[DFT-r2SCAN] VW4O12 (I4/mmm, no. 139), neutral vanadium-on-W antisite, supercell of 34 atoms: mean outward shift of the defect site's first shell of neighbours = 0.019 Å, largest shift of a host atom = 0.178 Å
[DFT-PBEsol] In2Ga2N3As (R3m), Zn substituting for In (4-fold site), 1 in 8 (remark: doubtful): substitution energy = -0.12 eV